Simulation summary

With DFT (r2SCAN), we obtain for TiO2 (P3221) (+0.8% biaxial strain in the (0001) plane) a strain energy of 0.548 meV atom⁻¹ and an average in-plane normal stress (+ tensile, − compressive) of 0.564 GPa.
With r2SCANh, we obtain for Ga$_{2}$AsSb (P3m1, No. 156) (+1% biaxial strain in the (0001) plane) (remark: doubtful: it includes the strain energy of another functional's geometry) a strain energy of 7.736 meV atom⁻¹.
Calculations on SiO2 (C2221) (+3% uniaxial strain along [001]) with DFT (PBEsol) yield a strain energy of 1.347 meV atom⁻¹ and a σ$_{uniaxial}$ (tensile > 0) of 1.103 GPa.
Calculations on an atomically thin sheet of Hf$_{2}$ZrS$_{4}$Se$_{2}$ (+1.6% uniaxial strain along a shortest lattice vector) with DFT (r2SCAN) yield a strain energy of 2.361 meV atom⁻¹ and a 2D uniaxial stress σ (positive in tension) of 1.230 N/m.
Calculations on H$_{2}$CdO$_{2}$ (Cm, No. 8) (-2% uniaxial strain along [100]) with DFT (PBEsol) yield a strain energy of 0.508 meV atom⁻¹ and a σ$_{uniaxial}$ (tensile > 0) of -0.768 GPa.
Calculations on Rb$_{2}$FBr (P4/mbm, No. 127) (-0.5% uniaxial strain along [100]) with DFT (PBE) yield a strain energy of 0.067 meV atom⁻¹ and a σ$_{uniaxial}$ (tensile > 0) of -0.121 GPa.
With PET-OMAD-S (machine-learned potential), we obtain for BaSrHf2O6 (P4/mmm) (-1.2% uniaxial strain along [001]) a strain energy of 2.047 meV atom⁻¹ and a σ$_{uniaxial}$ (tensile > 0) of -3.964 GPa.
Calculations on InGa$_{4}$AlSb$_{6}$ (Cm, No. 8) (-3% biaxial strain in the (001) plane) with DFT-LDA yield a strain energy of 16.87 meV atom⁻¹ and an average in-plane normal stress (+ tensile, − compressive) of -3.225 GPa.
With PET-OMAD-S+D3(BJ) (machine-learned potential), we obtain for BeCd4Se2Te3 (Cm) (+2% uniaxial strain along [001], other dimensions held) a strain energy of 2.268 meV atom⁻¹ and a σ$_{uniaxial}$ (tensile > 0) of 1.296 GPa.
With DFT (r2SCAN), we obtain for ThGeO4 (I41/amd) (-1% uniaxial strain along [100]) a strain energy of 1.160 meV atom⁻¹ and a σ$_{uniaxial}$ (tensile > 0) of -2.603 GPa.
With PBE+D3(BJ), we obtain for 2H-SnS2 (P-3m1) (-2% uniaxial strain along [11-20]) a strain energy of 3.371 meV atom⁻¹ and a σ$_{uniaxial}$ (tensile > 0) of -2.438 GPa.
With DFT (PBE), we obtain for ZrSi$_{2}$N$_{4}$ (Pm, No. 6) (-3.6% uniaxial strain along [010], other dimensions held) a strain energy of 18.53 meV atom⁻¹ and a σ$_{uniaxial}$ (tensile > 0) of -13.78 GPa.
With MACE-MPA-0 (machine-learned potential), we obtain for Pb2HfNbO6 (P4/mmm) (+1% uniaxial strain along [001], other dimensions held) a strain energy of 1.218 meV atom⁻¹ and a σ$_{uniaxial}$ (tensile > 0) of 2.722 GPa.
Calculations on 4H-ZnS (-1.5% biaxial strain in the (0001) plane) with Stillinger-Weber (force field) yield a strain energy of 3.416 meV atom⁻¹ and an average in-plane normal stress (+ tensile, − compressive) of -2.057 GPa.
With DFT (PBEsol), we obtain for wurtzite GaN (P6$_{3}$mc, No. 186) (+2% biaxial strain in the (0001) plane) a strain energy of 11.45 meV atom⁻¹ and an average in-plane normal stress (+ tensile, − compressive) of 7.946 GPa.
Calculations on the lanthanum scandium tantalum oxide LaScTa₂O₈ (No. 8) (uniaxial strain ε = -2% along [100]) with DFT (PBEsol) yield a strain energy of 2.084 meV atom⁻¹ and a σ$_{uniaxial}$ (tensile > 0) of -2.310 GPa.
With DFT (PBE), we obtain for SiSn (C2/c, No. 15) (-1% biaxial strain in the (001) plane) a strain energy of 1.732 meV atom⁻¹ and an average in-plane normal stress (+ tensile, − compressive) of -1.020 GPa.
Calculations on Ti4In2CN (P-3m1) (+1.5% uniaxial strain along [11-20]) with MACE-MPA-0 (machine-learned potential) yield a strain energy of 2.191 meV atom⁻¹ and a σ$_{uniaxial}$ (tensile > 0) of 3.110 GPa.
Calculations on BaSnHf$_{2}$O$_{6}$ (Amm2, No. 38) (+1.5% uniaxial strain along [100], other dimensions held) with MACE-MPA-0+D3(BJ) (machine-learned potential) yield a strain energy of 2.980 meV atom⁻¹ and a σ$_{uniaxial}$ (tensile > 0) of 4.277 GPa.
With PET-MAD-S 1.6+D3(BJ) (machine-learned potential), we obtain for WMoS$_{2}$Se$_{2}$ (P-3m1, No. 164) (+0.5% uniaxial strain along [1-100]) a strain energy of 0.313 meV atom⁻¹ and a σ$_{uniaxial}$ (tensile > 0) of 1.008 GPa.
Calculations on SnSi$_{4}$ (R3m, No. 160) (-2.4% biaxial strain in the (0001) plane) with SevenNet-0 (machine-learned potential) yield a strain energy of 10.65 meV atom⁻¹ and an average in-plane normal stress (+ tensile, − compressive) of -3.213 GPa.
Calculations on Ta3NbC4 (Cmmm) (-3% uniaxial strain along [010]) with MACE-MPA-0 (machine-learned potential) yield a strain energy of 22.71 meV atom⁻¹ and a σ$_{uniaxial}$ (tensile > 0) of -22.43 GPa.
Calculations on TaCr$_{5}$N$_{6}$ (P-6m2, No. 187) (-3% biaxial strain in the (0001) plane) with MACE-MPA-0 (machine-learned potential) yield a strain energy of 22.34 meV atom⁻¹ and an average in-plane normal stress (+ tensile, − compressive) of -14.49 GPa.
Calculations on wurtzite GaSb (P63mc) (-1% uniaxial strain along [11-20]) with SevenNet-0 (machine-learned potential) yield a strain energy of 0.425 meV atom⁻¹ and a σ$_{uniaxial}$ (tensile > 0) of -0.450 GPa.